## Co3 Fe2 Ge1 [P-3m1, #164], (10-10) surface, film thickness 3.4 Å
HSE06 results
remark: doubtful: the cells may be in different spin or electronic states, so their differences needn't come from the stated change
work function φ: 4.02 eV